Computed values

Task: estimate the PET-OMat-S (machine-learned potential) result for AuRhSrBa$_3$ (Pmm2, No. 25) (remark: doubtful: the cell and its end members may not have kept one structure).
Answer: energy of mixing from Sr4RhAu and Ba4RhAu in the P4/mmm structure -0.900 meV/atom

Task: estimate the PBEsol result for AuRhSr$_2$Ba$_2$ (P-4m2, No. 115) (remark: doubtful: the cell and its end members may not have kept one structure).
Answer: energy of mixing from Sr4RhAu and Ba4RhAu in the P4/mmm structure 8.821 meV/atom